Computed values

Li6Cl2I3Br (No. 1) by CAM-B3LYP (remark: doubtful: it includes the strain energy of another functional's geometry) -> mixing energy relative to Li3ClI2 and Li3ClBr2 in the Imm2 structure 3.989 meV atom⁻¹